Computed values

amorphous Al24.6B7.9Si4.4Ca2.8O60.3
functional: r2SCAN+rVV10
remark: a learned potential made the glass; this method failed its lab check; its conductivities tend to be low
Allen-Feldman thermal conductivity at 100 K: 0.482 W m⁻¹ K⁻¹
Allen-Feldman thermal conductivity at 150 K: 0.718 W m⁻¹ K⁻¹
Allen-Feldman thermal conductivity at 200 K: 0.892 W m⁻¹ K⁻¹
Allen-Feldman thermal conductivity at 250 K: 1.02 W m⁻¹ K⁻¹
Allen-Feldman thermal conductivity at 400 K: 1.23 W m⁻¹ K⁻¹
Allen-Feldman thermal conductivity at 500 K: 1.30 W m⁻¹ K⁻¹

amorphous arsenic-antimony-phosphorus-selenium (17 at.% As, 23 at.% Sb, 9 at.% P and 51 at.% Se)
functional: r2SCAN+rVV10
remark: a learned potential made the glass; this method failed its lab check; its conductivities tend to be low
Allen-Feldman thermal conductivity at 600 K: 0.161 W m⁻¹ K⁻¹

amorphous Hf25.8Ti5.5Sr3.1O65.6
functional: r2SCAN+rVV10
remark: a learned potential made the glass; this method failed its lab check; its conductivities tend to be low
Allen-Feldman thermal conductivity at 100 K: 0.395 W m⁻¹ K⁻¹
Allen-Feldman thermal conductivity at 150 K: 0.547 W m⁻¹ K⁻¹
Allen-Feldman thermal conductivity at 200 K: 0.663 W m⁻¹ K⁻¹
Allen-Feldman thermal conductivity at 250 K: 0.748 W m⁻¹ K⁻¹
Allen-Feldman thermal conductivity at 400 K: 0.887 W m⁻¹ K⁻¹
Allen-Feldman thermal conductivity at 500 K: 0.929 W m⁻¹ K⁻¹

amorphous La18.7Hf13.4Bi5.2O62.7
functional: r2SCAN+rVV10
remark: a learned potential made the glass; this method failed its lab check; its conductivities tend to be low
Allen-Feldman thermal conductivity at 600 K: 0.773 W m⁻¹ K⁻¹

amorphous Hf55Mg40La5 oxide
functional: r2SCAN+rVV10
remark: a learned potential made the glass; this method failed its lab check; its conductivities tend to be low
Allen-Feldman thermal conductivity at 100 K: 0.395 W m⁻¹ K⁻¹
Allen-Feldman thermal conductivity at 150 K: 0.561 W m⁻¹ K⁻¹
Allen-Feldman thermal conductivity at 200 K: 0.686 W m⁻¹ K⁻¹
Allen-Feldman thermal conductivity at 250 K: 0.775 W m⁻¹ K⁻¹
Allen-Feldman thermal conductivity at 400 K: 0.915 W m⁻¹ K⁻¹
Allen-Feldman thermal conductivity at 500 K: 0.957 W m⁻¹ K⁻¹

amorphous Al22.7Si18.6O34.1N24.7
functional: r2SCAN+rVV10
remark: a learned potential made the glass; this method failed its lab check; its conductivities tend to be low
Allen-Feldman thermal conductivity at 100 K: 0.513 W m⁻¹ K⁻¹
Allen-Feldman thermal conductivity at 150 K: 0.811 W m⁻¹ K⁻¹
Allen-Feldman thermal conductivity at 200 K: 1.04 W m⁻¹ K⁻¹
Allen-Feldman thermal conductivity at 250 K: 1.20 W m⁻¹ K⁻¹
Allen-Feldman thermal conductivity at 400 K: 1.49 W m⁻¹ K⁻¹
Allen-Feldman thermal conductivity at 500 K: 1.59 W m⁻¹ K⁻¹

amorphous In35.2Si2.4Zn2.4O60
functional: r2SCAN+rVV10
remark: a learned potential made the glass; this method failed its lab check; its conductivities tend to be low
Allen-Feldman thermal conductivity at 600 K: 0.850 W m⁻¹ K⁻¹

amorphous Hf22.7Sc13.4Si4.5O29.7N29.7
functional: r2SCAN+rVV10
remark: a learned potential made the glass; this method failed its lab check; its conductivities tend to be low
Allen-Feldman thermal conductivity at 100 K: 0.374 W m⁻¹ K⁻¹
Allen-Feldman thermal conductivity at 150 K: 0.523 W m⁻¹ K⁻¹
Allen-Feldman thermal conductivity at 200 K: 0.639 W m⁻¹ K⁻¹
Allen-Feldman thermal conductivity at 250 K: 0.724 W m⁻¹ K⁻¹
Allen-Feldman thermal conductivity at 400 K: 0.864 W m⁻¹ K⁻¹
Allen-Feldman thermal conductivity at 500 K: 0.908 W m⁻¹ K⁻¹

amorphous Ti61Al39 oxide
functional: r2SCAN+rVV10
remark: a learned potential made the glass; this method failed its lab check; its conductivities tend to be low
Allen-Feldman thermal conductivity at 100 K: 0.560 W m⁻¹ K⁻¹
Allen-Feldman thermal conductivity at 150 K: 0.860 W m⁻¹ K⁻¹
Allen-Feldman thermal conductivity at 200 K: 1.08 W m⁻¹ K⁻¹
Allen-Feldman thermal conductivity at 250 K: 1.25 W m⁻¹ K⁻¹
Allen-Feldman thermal conductivity at 400 K: 1.52 W m⁻¹ K⁻¹
Allen-Feldman thermal conductivity at 500 K: 1.60 W m⁻¹ K⁻¹

amorphous SiBN:H (10 at.% Si, 52 at.% B, 15 at.% N and 23 at.% H, mass density 2.345 g cm⁻³)
functional: r2SCAN+rVV10
remark: a learned potential made the glass; this method failed its lab check; its conductivities tend to be low
Allen-Feldman thermal conductivity at 100 K: 0.411 W m⁻¹ K⁻¹
Allen-Feldman thermal conductivity at 150 K: 0.651 W m⁻¹ K⁻¹
Allen-Feldman thermal conductivity at 200 K: 0.843 W m⁻¹ K⁻¹
Allen-Feldman thermal conductivity at 250 K: 0.992 W m⁻¹ K⁻¹
Allen-Feldman thermal conductivity at 400 K: 1.26 W m⁻¹ K⁻¹
Allen-Feldman thermal conductivity at 500 K: 1.36 W m⁻¹ K⁻¹

amorphous As3Te2Se5
functional: r2SCAN+rVV10
remark: a learned potential made the glass; this method failed its lab check; its conductivities tend to be low
Allen-Feldman thermal conductivity at 100 K: 0.133 W m⁻¹ K⁻¹
Allen-Feldman thermal conductivity at 150 K: 0.140 W m⁻¹ K⁻¹
Allen-Feldman thermal conductivity at 200 K: 0.143 W m⁻¹ K⁻¹
Allen-Feldman thermal conductivity at 250 K: 0.144 W m⁻¹ K⁻¹
Allen-Feldman thermal conductivity at 400 K: 0.146 W m⁻¹ K⁻¹
Allen-Feldman thermal conductivity at 500 K: 0.146 W m⁻¹ K⁻¹

amorphous Hf16.7Zr10.5Ba9.1O63.6
functional: r2SCAN+rVV10
remark: a learned potential made the glass; this method failed its lab check; its conductivities tend to be low
Allen-Feldman thermal conductivity at 600 K: 0.752 W m⁻¹ K⁻¹

amorphous Zr16Hf12.8Mg6.8O64.4
functional: r2SCAN+rVV10
remark: a learned potential made the glass; this method failed its lab check; its conductivities tend to be low
Allen-Feldman thermal conductivity at 600 K: 1.08 W m⁻¹ K⁻¹

amorphous Al16.6Si12.9Ti4.8Ba2.6O63
functional: r2SCAN+rVV10
remark: a learned potential made the glass; this method failed its lab check; its conductivities tend to be low
Allen-Feldman thermal conductivity at 100 K: 0.423 W m⁻¹ K⁻¹
Allen-Feldman thermal conductivity at 150 K: 0.606 W m⁻¹ K⁻¹
Allen-Feldman thermal conductivity at 200 K: 0.737 W m⁻¹ K⁻¹
Allen-Feldman thermal conductivity at 250 K: 0.832 W m⁻¹ K⁻¹
Allen-Feldman thermal conductivity at 400 K: 0.997 W m⁻¹ K⁻¹
Allen-Feldman thermal conductivity at 500 K: 1.05 W m⁻¹ K⁻¹

amorphous germanium-tellurium-selenium (49 at.% Ge, 32 at.% Te and 19 at.% Se)
functional: r2SCAN+rVV10
remark: a learned potential made the glass; this method failed its lab check; its conductivities tend to be low
Allen-Feldman thermal conductivity at 600 K: 0.180 W m⁻¹ K⁻¹

amorphous Ge34As10Se30Te26
functional: r2SCAN+rVV10
remark: a learned potential made the glass; this method failed its lab check; its conductivities tend to be low
Allen-Feldman thermal conductivity at 600 K: 0.148 W m⁻¹ K⁻¹

amorphous Si60Al23Ca17 oxynitride with 59% N
functional: r2SCAN+rVV10
remark: a learned potential made the glass; this method failed its lab check; its conductivities tend to be low
Allen-Feldman thermal conductivity at 100 K: 0.454 W m⁻¹ K⁻¹
Allen-Feldman thermal conductivity at 150 K: 0.697 W m⁻¹ K⁻¹
Allen-Feldman thermal conductivity at 200 K: 0.878 W m⁻¹ K⁻¹
Allen-Feldman thermal conductivity at 250 K: 1.01 W m⁻¹ K⁻¹
Allen-Feldman thermal conductivity at 400 K: 1.24 W m⁻¹ K⁻¹
Allen-Feldman thermal conductivity at 500 K: 1.32 W m⁻¹ K⁻¹

amorphous Sb15Te85
functional: r2SCAN+rVV10
remark: a learned potential made the glass; this method failed its lab check; its conductivities tend to be low
Allen-Feldman thermal conductivity at 100 K: 0.142 W m⁻¹ K⁻¹
Allen-Feldman thermal conductivity at 150 K: 0.147 W m⁻¹ K⁻¹
Allen-Feldman thermal conductivity at 200 K: 0.149 W m⁻¹ K⁻¹
Allen-Feldman thermal conductivity at 250 K: 0.150 W m⁻¹ K⁻¹
Allen-Feldman thermal conductivity at 400 K: 0.151 W m⁻¹ K⁻¹
Allen-Feldman thermal conductivity at 500 K: 0.151 W m⁻¹ K⁻¹

amorphous Si:H (76 at.% Si and 24 at.% H, mass density 2.041 g cm⁻³)
functional: r2SCAN+rVV10
remark: a learned potential made the glass; this method failed its lab check; its conductivities tend to be low
Allen-Feldman thermal conductivity at 600 K: 0.606 W m⁻¹ K⁻¹

amorphous Ti18.5Hf8.4Ta5.5O67.6
functional: r2SCAN+rVV10
remark: a learned potential made the glass; this method failed its lab check; its conductivities tend to be low
Allen-Feldman thermal conductivity at 600 K: 1.11 W m⁻¹ K⁻¹

amorphous La21.4Si15.5O63.1
functional: r2SCAN+rVV10
remark: a learned potential made the glass; this method failed its lab check; its conductivities tend to be low
Allen-Feldman thermal conductivity at 100 K: 0.360 W m⁻¹ K⁻¹
Allen-Feldman thermal conductivity at 150 K: 0.467 W m⁻¹ K⁻¹
Allen-Feldman thermal conductivity at 200 K: 0.539 W m⁻¹ K⁻¹
Allen-Feldman thermal conductivity at 250 K: 0.589 W m⁻¹ K⁻¹
Allen-Feldman thermal conductivity at 400 K: 0.671 W m⁻¹ K⁻¹
Allen-Feldman thermal conductivity at 500 K: 0.698 W m⁻¹ K⁻¹

amorphous Sn21.4Ga6.9Hf3.4Si2.8O65.5
functional: r2SCAN+rVV10
remark: a learned potential made the glass; this method failed its lab check; its conductivities tend to be low
Allen-Feldman thermal conductivity at 100 K: 0.404 W m⁻¹ K⁻¹
Allen-Feldman thermal conductivity at 150 K: 0.542 W m⁻¹ K⁻¹
Allen-Feldman thermal conductivity at 200 K: 0.638 W m⁻¹ K⁻¹
Allen-Feldman thermal conductivity at 250 K: 0.706 W m⁻¹ K⁻¹
Allen-Feldman thermal conductivity at 400 K: 0.814 W m⁻¹ K⁻¹
Allen-Feldman thermal conductivity at 500 K: 0.847 W m⁻¹ K⁻¹

amorphous Ge47S30Te23
functional: r2SCAN+rVV10
remark: a learned potential made the glass; this method failed its lab check; its conductivities tend to be low
Allen-Feldman thermal conductivity at 600 K: 0.192 W m⁻¹ K⁻¹

amorphous Ge28In18Se54
functional: r2SCAN+rVV10
remark: a learned potential made the glass; this method failed its lab check; its conductivities tend to be low
Allen-Feldman thermal conductivity at 600 K: 0.207 W m⁻¹ K⁻¹